{"compound": "hafnium zirconium titanium nitride Hf2Zr2TiN5", "space_group": "#71", "system": "biaxially strained by -2% in the (010) plane", "method": "PET-OMat-S (machine-learned potential)", "volume per atom [Å³/atom]": 11.2}
{"compound": "KLaHfTiO6", "space_group": "F-43m", "method": "GGA-PBEsol", "electron effective mass m* [m₀]": 0.60}
{"compound": "PbSSeSn", "space_group": "#6", "system": "biaxially strained by -1% in the (001) plane", "method": "rev-vdW-DF2", "theoretical band gap [eV]": 0.59}
{"compound": "Lu-Fe-In compound Lu12Fe3In2", "space_group": "#139", "method": "GGA-PBE", "volume per atom [Å³/atom]": 24.6}
{"compound": "Sc6BN7", "space_group": "C2/m", "method": "SevenNet-0 (machine-learned potential)", "remark": "without LO-TO splitting", "ω_max(Γ) [cm⁻¹]": 751}
{"compound": "ZnHfO3", "space_group": "R3c", "method": "PW91", "electron effective mass m* [m₀]": 0.40}
{"compound": "BiSb3Se2Te4", "system": "two-dimensional structure, uniaxial ΔL/L0 = +0.8% along the in-plane direction orthogonal to a shortest lattice vector", "method": "HSE06", "IP [eV]": 5.26}
{"compound": "gallium indium nitride GaIn5N6", "space_group": "#156", "system": "under uniaxial strain of +2.4% in the [0001] direction", "method": "GGA-PBEsol", "average lateral strain [%]": -0.630}
{"compound": "scandium aluminum nitride ScAlN2", "space_group": "#123", "method": "rSCAN", "volume per atom [Å³/atom]": 10.0}
{"compound": "In3O14Si2Sr3Ta", "space_group": "#150", "method": "GGA-PBE", "remark": "doubtful: it includes the strain energy of another functional's geometry", "heat of formation [eV/atom]": -2.59}
{"compound": "As2Ga4InSb3", "space_group": "#160", "method": "GGA-PBEsol", "heat of formation [eV/atom]": -0.13}
{"compound": "ScGe2SbTe5", "space_group": "P3m1", "method": "vdW-DF-cx", "hole effective mass mh* harmonically averaged over directions [m₀]": 0.095}
{"compound": "Ge3Ir4Si", "space_group": "#6", "system": "at the lattice parameters of Ni4SiGe3", "method": "rSCAN", "near-Fermi-level density of states (DOS, window half-width ≈ 0.2 eV) [states/eV per atom]": 0.475}
{"compound": "ZrGeO4 (zirconium germanate)", "space_group": "#119", "system": "(110) plane strained biaxially by +4.5%, remaining dimensions unchanged", "method": "LDA", "mean nearest-neighbour (NN) spacing [Å]": 1.978, "minimum first-shell coordination distance d_min of Zr [Å]": 2.068, "distance from zirconium to the furthest atom in its first coordination sphere [Å]": 2.203}
{"compound": "HfSSe", "space_group": "#164", "system": "biaxially strained by -4.5% in the (0001) plane", "method": "PBE+D3(BJ)", "strain perpendicular to the (0001) plane [%]": 1.655}
{"compound": "beta-tin(IV) nitride", "space_group": "#176", "system": "under uniaxial strain of +1.5% in the [11-20] direction", "method": "GGA-PBE", "c [Å]": 3.466, "theoretical density [g/cm³]": 5.675, "mean nearest-neighbour (NN) spacing [Å]": 2.055, "minimum first-shell coordination distance d_min of N [Å]": 2.051, "distance from nitrogen to the furthest atom in its first coordination sphere [Å]": 2.083, "average lateral strain [%]": -0.564, "experimental value": "unstrained Sn3N4 (γ, spinel, Fd-3m): density = 7.42 g/cm³"}
{"compound": "Mn-Fe-Pt-Ni compound Mn2Fe2PtNi3", "space_group": "#38", "system": "under uniaxial strain of +1% in the [100] direction", "method": "GGA-PBE", "near-Fermi-level density of states (DOS, window half-width ≈ 0.2 eV) [states/eV per atom]": 0.884, "spin polarisation in the vicinity of the Fermi level [%]": -31.44, "maximum spin magnetic moment on a single atom [Bohr magnetons]": 3.107}
{"compound": "magnesium zinc telluride MgZnTe2", "space_group": "#160", "method": "GGA-PBEsol", "theoretical band gap [eV]": 1.30}
{"compound": "indium gallium aluminum phosphide InGaAl2P4", "space_group": "#1", "method": "GGA-PBEsol", "E − E(Pm order, 62% unlike pairs) [meV atom⁻¹]": -0.374}
{"compound": "indium gallium antimonide InGaSb2", "space_group": "#156", "system": "-4.5% axial strain along [0001] at fixed cross-section", "method": "PET-OMAD-S+D3(BJ) (machine-learned potential)", "strain energy per atom [meV atom⁻¹]": 18.98, "σ (uniaxial, tension positive) [GPa]": -4.631}
{"compound": "Ag-In compound Ag7In3", "space_group": "#156", "system": "(0001) plane strained biaxially by -2.25%, remaining dimensions unchanged", "method": "r2SCAN+rVV10", "near-Fermi-level density of states (DOS, window half-width ≈ 0.2 eV) [states/eV per atom]": 0.305}
{"compound": "Ag-Co compound AgCo", "space_group": "#166", "method": "MACE-MPA-0 (machine-learned potential)", "volume per atom [Å³/atom]": 14.6}
{"compound": "Na6CuCrF12", "space_group": "R-3", "method": "PBE+U", "volume per atom [Å³/atom]": 13.9}
{"compound": "scandium indium aluminum oxide ScIn2AlO6", "space_group": "#146", "method": "TPSS", "remark": "doubtful: it includes the strain energy of another functional's geometry", "heat of formation [eV/atom]": -2.45}